[r²SCAN] LaAuGa (Pnma), 197Au Mössbauer parameters: Mössbauer quadrupole splitting of gold = 2.53 mm/s, electric field gradient (EFG) Vzz at gold nuclei = 23.7 ×10²¹ V/m², gold electric field gradient (EFG) asymmetry parameter = 0.23
[r²SCAN] Ti4Mo3Ir (Pmmm), 193Ir Mössbauer spectrum: Mössbauer quadrupole splitting of iridium = 2.86 mm/s, electric field gradient (EFG) Vzz at iridium nuclei = 18.3 ×10²¹ V/m², iridium electric field gradient (EFG) asymmetry parameter = 0.28
[r²SCAN] La2Ir2Ge (C2/c), 193Ir Mössbauer parameters: Mössbauer quadrupole splitting of iridium = 6.46 mm/s, electric field gradient (EFG) Vzz at iridium nuclei = 38.6 ×10²¹ V/m², iridium electric field gradient (EFG) asymmetry parameter = 0.73
[r²SCAN] TiMnRuIr (F-43m), 193Ir Mössbauer parameters: Mössbauer quadrupole splitting of iridium = 0.37 mm/s, electric field gradient (EFG) Vzz at iridium nuclei = 2.40 ×10²¹ V/m², iridium electric field gradient (EFG) asymmetry parameter = 0.00